Computed values

1. NaLaTiO4 [P4/nmm], (100) surface, 9.4 Å film: HSE06 electron affinity 1.43 eV
2. orthorhombic Sc<sub>2</sub>InN<sub>3</sub> [No. 63], (001)-oriented surface, d<sub>slab</sub> = 9.1 Å: PBEsol electron affinity 2.66 eV
3. MgMn2F6 [R-3], (0001) surface, 10.1 Å film: HSE12 electron affinity 2.54 eV
4. orthorhombic RbBaBr<sub>3</sub> [No. 59], (100)-oriented surface, d<sub>slab</sub> = 7.3 Å: HSE06 electron affinity 1.35 eV
5. hexagonal PuCl<sub>3</sub> (plutonium trichloride) [No. 176], (0001)-oriented surface, d<sub>slab</sub> = 10.4 Å: LDA+U+SOC electron affinity 3.96 eV
6. rhombohedral LaOH [No. 166], (11-20)-oriented surface, d<sub>slab</sub> = 10.0 Å: optB86b-vdW electron affinity 1.73 eV
7. HfPtSe2Te2 [Cm], sheet, 2 layers: HSE06+D3(BJ) (remark: doubtful) electron affinity 4.77 eV
8. monoclinic Ga<sub>6</sub>PAs<sub>5</sub> [No. 8], (010)-oriented surface, d<sub>slab</sub> = 6.0 Å: HSE06@PBE electron affinity 4.55 eV
9. tetragonal YAgS<sub>2</sub> [No. 113], (001)-oriented surface, d<sub>slab</sub> = 4.1 Å: r2SCAN electron affinity 3.35 eV
10. hexagonal Y<sub>2</sub>CS [No. 194], (11-20)-oriented surface, d<sub>slab</sub> = 3.7 Å: LDA electron affinity 2.55 eV
11. InGaAs<sub>2</sub>, thin film exposing the (110) face, roughly 8 Å in thickness, outermost As sites occupied by P: HISS+SOC electron affinity 3.81 eV
12. tetragonal InAlS<sub>2</sub> [No. 140], (100)-oriented surface, d<sub>slab</sub> = 3.9 Å: LDA electron affinity 5.04 eV